Computed values

Compound, Symmetry, Case, Functional, Remark, Result
Lu6TaNbO14, C2/m, -, RPBE, -, hole mass (harmonic mean over directions) 2.922 m_e
ordered PbS0.8Se0.2, R-3m, -, DFT (PBE), doubtful, hole mass (harmonic mean over directions) 0.103 m_e
BiSb3Se4Te2, Pm, "freestanding sheet, 1-layer", PBE+D3(BJ), doubtful, hole mass (harmonic mean over directions) 0.826 m_e
KNaTaNbO6, Pmm2, -, DFT (PBE), doubtful, hole mass (harmonic mean over directions) 1.670 m_e
ordered Cs2Sb1.5As1.5, Cm, -, DFT-LDA, doubtful: the gap is so narrow that the bands may be inverted, hole mass (harmonic mean over directions) 0.426 m_e
BiSbSeTe2, Pm, -, DFT (PBE), -, hole mass (harmonic mean over directions) 0.251 m_e
WMoS3Se, Cm, -, vdW-DF-cx, -, hole mass (harmonic mean over directions) 0.722 m_e
In2GaScAl2N6, Cm, -, rVV10, -, hole mass (harmonic mean over directions) 0.578 m_e
Ba4F4BrClI2, I4mm, -, DFT (PBE), doubtful, hole mass (harmonic mean over directions) 1.144 m_e
Pb4HfZrTi2O12, Imm2, -, DFT (PBE), -, hole mass (harmonic mean over directions) 0.597 m_e; energy of mixing from Pb2ZrTiO6 and Pb2HfTiO6 in the Amm2 structure 0.351 meV/atom
AlN, -, -, DFT (PBEsol), -, hole mass (harmonic mean over directions) 0.646 m_e
PbGe3Te4, Cm, -, DFT (PBEsol), doubtful, hole mass (harmonic mean over directions) 0.101 m_e